PBE0@PBE predicts that the (010) face of Ge$_{2}$N$_{2}$O (space group Cmc2$_{1}$, no. 36) (11.6 Å film) has a computed band gap of 3.99 eV.
PBE predicts that the (11$\bar{2}$0) face of CdPSbSn (space group R3m, no. 160) (6.6 Å film) (remark: doubtful: the gap is so narrow that the bands may be crossed or inverted) has a computed band gap of 0.04 eV.
PBE gives an atomically thin sheet of BiS$_{4}$Ta (space group Cm, no. 8) (4 layers) a computed band gap of 0.00 eV.
r2SCAN gives MoO$_{12}$Re$_{3}$ (space group P4/mmm, no. 123) a computed band gap of 0.00 eV.
LAK predicts that InTa (space group Pm$\bar{3}$m, no. 221) has a computed band gap of 0.00 eV.
HSE06 predicts that a sheet of rhombohedral Sb2Se3 (space group R-3m) (2 layers) (remark: doubtful: the step to a band edge, which was taken from another method's bands, may not hold here) has a computed band gap of 0.51 eV. As measured, bulk Sb2Se3 (orthorhombic, Pnma) has a band gap of 1.2 eV (0 K, approximate).
WC gives the (001) surface of W2MoSi6 (space group Fmmm) (20.4 Å film) a computed band gap of 0.00 eV.
HSE06+D3(BJ)-ATM predicts that Mg2InAl3O8 (space group Cm) has a computed band gap of 4.51 eV.
HSE06 predicts that the (11-20) surface of Cd3SeTe2 (space group P3m1) (8.9 Å film) has a computed band gap of 2.27 eV.
r2SCAN predicts that In2GaAs3 (space group P3m1) (remark: doubtful: so small a gap may close between the k-points) has a computed band gap of 0.05 eV.
PBE predicts that the (100) surface of Hf2Zr4C3N3 (space group C2/m) (4.9 Å film) has a computed band gap of 0.00 eV.
HSE06@PBE gives HfO$_{8}$Sn$_{3}$ (space group Cmmm, no. 65) a computed band gap of 3.32 eV.